First-principles data

When the (001) surface of Hf2ZrMoPb2 (Immm) (15.1 Å film) is calculated with GGA-PBE, the density of states within about 0.2 eV of the Fermi level is 0.568 states/eV per atom.